DFT results

crystal  case  method  remark  net spin moment (charge state 0) [μB]  length of the Al atom's shortest bond, to O (charge state 0) [Å]  intrinsic atomic orbital (IAO) charge of the Al atom (charge state 0) [e]
Al on Ga's site near the interface of amorphous Al2O3 on amorphous InGaZnO4  6.3 Å into the amorphous InGaZnO4 from interface 1, at a site bonded to 4 O  HSE06 hybrid DFT  one site in one model  0.00  1.763  1.16